crystal & space group & case & theory & remark & result \\
\hline
formation of SiF$_{3}$(OGeH$_{3}$) and H$_{2}$O from SiF$_{3}$(GeH$_{3}$) and H$_{2}$O$_{2}$ in aqueous solution & - & pure water as a continuum only, non-dissociated solutes at 1 mol/L & r²SCAN-D4/SMD//B3LYP-D4 & checked against only a few measurements & Gibbs energy of reaction at 25 °C -462.0 kJ/mol \\
beta-Si$_{3}$N$_{4}$ & - & Ti$_{Si}$, charge -2, spin 1, about Cs symmetry, nucleus: Si with 4 N at 1.72 to 1.74 Å, 4.66 Å from the atom with the most spin & DFT-HSE06 & the isotropic part lacks core polarization & isotropic ²⁹Si hyperfine coupling a -12.1 MHz; axial ²⁹Si hyperfine coupling b (A∥ = a + 2b) -0.67 MHz \\
a-InZnO (In:Zn = 1:1) & - & O atom (neighbours Zn at 1.85 Å (which has 4 O), In at 2.13 Å (6 O), In at 2.19 Å (6 O); 3.82 Å from the defect) at an O vacancy (charge 0; the missing O was bonded to 4 In; nearest metals In at 1.7 Å, In at 2.2 Å, In at 2.3 Å, In at 2.6 Å and Zn at 3.1 Å), 1 eV smearing, energy calibration from the experimental ZnO peak position & r²SCAN with a full core hole & not checked against measurements; a learned potential made the glass; includes a lasting rearrangement of the glass & peak cross-section of the O K-edge absorption (1st of 4 peaks) 0.89 Mb; peak cross-section of the O K-edge absorption (2nd of 4 peaks) 0.56 Mb; peak cross-section of the O K-edge absorption (3rd of 4 peaks) 0.63 Mb; peak cross-section of the O K-edge absorption (4th of 4 peaks) 0.46 Mb \\
c-Si & - & C$_{Si}$-C$_{i}$, charge -1, spin 1/2, about C2v symmetry, nucleus: C with 1 C at 1.44 Å and 2 Si at 1.89 Å, part of the defect and with the most spin & DFT-HSE06 & - & isotropic ¹³C hyperfine coupling a 69.0 MHz; axial ¹³C hyperfine coupling b (A∥ = a + 2b) 54.3 MHz; net spin on the atom (in its Voronoi cell) 0.603 electrons; net s spin on the atom (in its PAW sphere) 0.020 electrons; net p spin on the atom (in its PAW sphere) 0.303 electrons \\
Cl/Mo(100) with 2.5 Cl atoms nm⁻² adsorbed on the originally clean surface & - & surface unit cell of 0.79 nm² & r²SCAN+rVV10 & r2SCAN+rVV10's magnetism here may be an artefact & mean Bader charge (added Cl bonded to 2 Mo) -0.64 e; mean Cl-Mo bond length (added Cl bonded to 2 Mo) 2.487 Å \\
Cl⁺ fragment ion production via e⁻ + ZrCl$_{2}$(NH$_{2}$) → ZrCl(NH$_{2}$) + Cl⁺ + 2e⁻ in the gas phase & - & - & B2GP-PLYP-D3(BJ)//ωB97X-D3(BJ) & not checked against measurements; a ground state's spin is unsure & thermochemical threshold energy at 0 K 18.35 eV \\
4H-SiC & - & P$_{Si}$-N$_{i}$, 4H polytype, charge 0, Cs symmetry, local vibrational mode: the 3rd highest of 3, mostly of atoms other than the defect's N and P, in a phonon gap & HSE06 at r²SCAN's lattice & its lab check passed, but had no case like this & harmonic wavenumber 683 cm-1 \\
gaseous RuHCl3(CO)2 & - & - & ωB97X-D3(BJ) & - & dipole moment 4.62 D \\
isolated neutral Be–Au diatomic system & - & lowest electronic state found, unrestricted calculation & scalar-relativistic r²SCAN & - & expectation value of S² (1 Å apart) 0.76; expectation value of S² (1.1 Å apart) 0.76; expectation value of S² (1.2 Å apart) 0.76; expectation value of S² (1.3 Å apart) 0.76; expectation value of S² (1.4 Å apart) 0.76; expectation value of S² (1.5 Å apart) 0.76 \\
ferroelectric Pca2_1 Hf$_{0.5}$Zr$_{0.5}$O$_{2}$(001) film sandwiched between Mo(110) electrodes under short-circuit conditions & - & sharp-interface monodomain model, 8 cation planes, ordered alloy supercell, Mo (bcc, Im-3m) strained to the film's in-plane cell, cubic fluorite reference for P & RPBE on r²SCAN+rVV10 geometries & the same calculation in r2SCAN+rVV10 missed its lab check; includes any change in the interface's bonding & change in the electron barrier on polarization switching (pointing away from the electrode minus toward it) 0.20 eV \\
F occupying the oxygen site in amorphous 1:3:6 In-Ga-Zn oxide & - & oxygen position formerly bound to zinc at 1.92 and 1.97 Å, gallium at 2.03 Å and indium at 2.23 Å, Fermi level at the bottom of the conduction band, relative to half a molecule each of F$_{2}$ and O$_{2}$ & DFT-HSE06 & a learned potential made the glass; not checked against measurements; one site in one model; the ion has left its site, so it's more like an interstitial near a neutral vacancy & formation energy (charge -1) 0.29 eV \\
amorphous InGaZnO_x (In/Ga/Zn molar ratio 2/1/1) & - & Ga atom (bonded to 5 O at 1.86 to 2.11 Å), pristine, quenched model 2 & r²SCAN with semicore states & such values missed their lab check; a learned potential made the glass & quadrupole coupling C_Q of ⁷¹Ga -16.8 MHz \\
interstitial H near the a-HfO$_{2}$/a-InGa$_{3}$Zn$_{2}$O$_{8}$ interface & - & on the a-InGa$_{3}$Zn$_{2}$O$_{8}$ side, 6.3 Å from interface 1, bonds: 1 O at charge +1, 1 Ga and 1 Zn at charge -1 & HISS & one site in one model; shallow levels aren't counted; includes a wider rearrangement of the stack & stable charge across the gap of amorphous InGa3Zn2O8 1 e \\
adsorbed H atom on the Si-terminated tetragonal MoSi$_{2}$(112) surface precovered with 4.8 Si atoms/nm² & - & 1.24 nm² surface supercell & rev-vdW-DF2 & this method missed its lab check on clean surfaces & formation energy (against H2(g)) -0.51 eV; change in adsorption energy from the clean surface (positive if weaker) 0.02 eV \\
CaPtCd & Pnma & r2SCAN cell and atomic positions, with c > a > b & DFT-r2SCAN & - & mean Fermi velocity 7.22 ×10⁵ m/s \\
a Ga vacancy near the interface of Al2O3 on GaN(0001) & - & 4.2 Å into the GaN from interface 2, the N face, (000-1), of GaN against Al2O3, at a site bonded to 4 N & DFT-HSE06 & one site in one model; this method missed its lab check & isotropic N-14 hyperfine coupling of the atom with the most spin (charge state 0) 12.1 MHz \\
In-doped zinc-blende Ga$_{0.75}$Sc$_{0.25}$N (8.33% of cations replaced) & - & fully relaxed, single Ga$_{32}$Sc$_{12}$In$_{4}$N$_{48}$ SQS & DFT-PBEsol & not checked against measurements & lattice constant a 4.625 Å \\
a-SiO$_{2}$ (4.1 OH/nm²) & - & reaction OH* + pyrrole → NC4H4* + H2O, in-plane cell area 1.45 nm², pressure of the gas 10 Pa & transition-state theory on r²SCAN+rVV10 & this method missed its lab check on sticking probabilities; an approximate top, which may be no true saddle; one patch of a glass that a learned potential made; the slab has a lower form & log10 of the reverse rate constant in s⁻¹ (250 °C) 8.7; log10 of the reaction probability per collision (250 °C) -12.3 \\
gas-phase dissociative ionization e⁻ + SiMe2I2 → SiMeI2 + CH3⁺ + 2 e⁻ & - & - & r²SCAN-D4//ωB97X-D3(BJ) & not checked against measurements & thermochemical threshold energy at 0 K 13.59 eV \\
hydroxylated wurtzite ZnO(0001) (5.6 bridging OH/nm²) & - & band of the bend of OH bonded to three Zn (the lower in wavenumber of 2 such; one mode per cell) at the reacting site after the step O-H* + SiMe3(NMe2) → O-SiMe3* + HNMe2, 1.1 nm² supercell & r²SCAN+rVV10 & not checked against measurements; the slab has an unscreened polarization field; the product may have lower forms & infrared intensity (per cell, field normal to the surface) 2.3 km/mol \\
c-BN & - & Ta$_{B}$, q = +2 & HSE06 (partly with r²SCAN force constants) + T-matrix & not checked against measurements; the defect's scattering is probably a little low; a weak resonance can come from the cell's size; from a small supercell, whose images affect the defect strongly & resonant phonon-scattering frequency 3.7 THz \\
solid Al(C10H18N3)H2 (C10H18N3 has SMILES CN(C)Cc1ccc(CN(C)C)[n-]1) & - & crystal of discrete molecules packed in P21/c, 4 f.u. in the primitive cell & PBE0-D4//rev-vdW-DF2 & the same calculation in rev-vdW-DF2 missed its lab check on differences between like compounds & static sublimation energy (no vibrations) 93.0 kJ/mol; sublimation enthalpy at 298 K (estimated as the static energy minus 2RT) 88.1 kJ/mol; D4 dispersion part of the static sublimation energy 89.8 kJ/mol \\
H-covered Si(001)-2×1 & - & reaction GeH4(g) + H* → GeH3* + H2(g) (exchange with a surface group; the molecule's Ge atom gives one of its own H atoms to the leaving group, and takes the surface's) at a surface Ge atom next to Si, 2.36 nm² cell & transition-state theory on HSE06-D3(BJ)//r²SCAN+rVV10 & not checked against measurements & log10 of the rate of crossing the barrier in s⁻¹ (from the gas at 1 Torr, per free site, 400 °C) -9.1; log10 of the rate of crossing the barrier in s⁻¹ (from the gas at 1 Torr, per free site, 600 °C) -5.8; log10 of the rate of crossing the barrier in s⁻¹ (from the gas at 1 Torr, per free site, 800 °C) -3.7; log10 of the rate of crossing the barrier in s⁻¹ (from the gas at 1 Torr, per free site, 1000 °C) -2.2; log10 of the rate constant of crossing the barrier in s⁻¹ (from the adsorbed state, 400 °C) -2.0; log10 of the rate constant of crossing the barrier in s⁻¹ (from the adsorbed state, 600 °C) 1.6 \\
isolated neutral Mg–Zr diatomic system & - & lowest state found, impact parameter b = 0, vs. E$_{cm}$ & scalar-relativistic MP2 & not checked against measurements & distance of closest approach (at 3 eV) 2.042 Å; distance of closest approach (at 10 eV) 1.619 Å; distance of closest approach (at 30 eV) 1.314 Å; distance of closest approach (at 100 eV) 0.994 Å; distance of closest approach (at 300 eV) 0.717 Å; distance of closest approach (at 1000 eV) 0.4979 Å \\